DFT results

GFN1-xTB (tight binding) run on Ge7C in P3m1, trigonal (remark: without LO-TO splitting) finished: highest-frequency Γ mode without LO–TO splitting = 510 cm^-1
LDA run on B3N2P in Imm2 finished: V/N = 7 Å3/atom
GGA-PBE run on ScFeAl2O6 in P-3m1, trigonal (remark: not the ground state) finished: V/N = 10 Å3/atom
revPBE run on PbMgS2 in I4/mcm finished: computed band gap = 0.2 eV
GGA-PBE run on MgSb2 in P21/m, monoclinic finished: electronic DOS in a window of about ±0.2 eV centered on the Fermi energy = 0.330 states/eV per atom
GGA-PBEsol run on Ti2PdAu in Pmm2, orthorhombic, -0.75% [001] uniaxial strain finished: electronic DOS in a window of about ±0.2 eV centered on the Fermi energy = 1.135 states/eV per atom, average Fermi velocity = 2.646 10⁵ m/s, E_strain = 0.572 meV atom⁻¹, σ (uniaxial, tension positive) = -1.603 GPa
GGA-PBEsol run on TiAg in P4/nmm, on the lattice of TiCd finished: mean NN distance = 2.845 Å, average Ag-site bond length (12 nearest neighbors) = 3.003 Å
PET-OMAD-S+D3(BJ) (machine-learned potential) run on Ga5AlP3As3 in Pm, monoclinic, +3.6% biaxial strain in (010), no Poisson relaxation finished: E_strain = 28.92 meV atom⁻¹, average in-plane normal stress (+ tensile, − compressive) = 5.755 GPa
r²SCAN run on TaRuC2 in P-6, hexagonal finished: electronic DOS in a window of about ±0.4 eV centered on the Fermi energy = 0.430 states/eV per atom
PBE+D3(BJ) run on ZrSnSe4 in P2/m, monoclinic, pressurized to 4 GPa finished: electronic DOS in a window of about ±0.2 eV centered on the Fermi energy = 0.216 states/eV per atom
SevenNet-0 (machine-learned potential) run on K2Sr2Si2O7 in P-3, trigonal finished: lowest Γ-point phonon frequency excluding acoustic modes (imaginary reported as negative) = -148.9 cm^-1
PBEsol+D3(BJ)-ATM run on ordered AlP0.5As0.5 in P3m1, trigonal finished: directional harmonic mean hole mass ⟨1/mh*⟩⁻¹ = 0.359 mₑ
HSE run on Pb2SnTiO6 in P4/mmm, tetragonal finished: computed band gap = 3.5 eV
r²SCAN run on ordered PtSi0.25Ge0.75 in Pm, monoclinic, under biaxial strain of +2% in the (100) plane finished: electronic DOS in a window of about ±0.2 eV centered on the Fermi energy = 0.271 states/eV per atom, E_strain = 8.446 meV atom⁻¹, average in-plane normal stress (+ tensile, − compressive) = 4.035 GPa
MACE-MPA-0 (machine-learned potential) run on V3Sb2 in R-3m, +2% biaxial strain in the (0001) plane finished: E_strain = 8.562 meV atom⁻¹, average in-plane normal stress (+ tensile, − compressive) = 3.638 GPa
rSCAN run on TiRhCoAl in P4mm finished: computed band gap = 0.0 eV
SevenNet-0+D3(BJ) (machine-learned potential) run on Y2ScInN4 in R3m, rhombohedral (remark: without LO-TO splitting) finished: highest-frequency Γ mode without LO–TO splitting = 547 cm^-1
GGA-PBEsol run on Hf2TiN2O in I4/mmm, tetragonal, pressurized to 4 GPa finished: cell parameter a = 3.121 Å, unit-cell edge length c = 13.10 Å, mass density = 11.69 g/cm³, mean NN distance = 2.163 Å, min. N–1NN distance = 2.151 Å, maximum first-shell bond length around nitrogen = 2.223 Å
GGA-PBEsol run on Ba5In4S7Te4 in Imm2, orthorhombic, under biaxial strain of -1% in the (001) plane finished: E_strain = 1.481 meV atom⁻¹, average in-plane normal stress (+ tensile, − compressive) = -0.729 GPa
vdW-DF-cx run on ScGe2SbTe5 in P3m1, +3% biaxial strain in the (0001) plane, other dimensions held finished: computed Eg^dir = 0.464 eV
GGA-PBE run on CaSrTi2O6 in P4/mmm, tetragonal finished: cell parameter a = 3.914 Å, unit-cell edge length c = 7.824 Å, mass density = 4.425 g/cm³, mean NN distance = 2.110 Å
GGA-PBE run on Ta2MoSe8 in Cmmm finished: V/N = 30 Å3/atom
PBE+D3(BJ) run on diphosphorus triselenide in P21/c, monoclinic finished: computed band gap = 0.8 eV
MACE-MPA-0 (machine-learned potential) run on HgB2TiO6 in R-3, rhombohedral, under biaxial strain of -1.5% in the (0001) plane finished: E_strain = 4.178 meV atom⁻¹, average in-plane normal stress (+ tensile, − compressive) = -4.096 GPa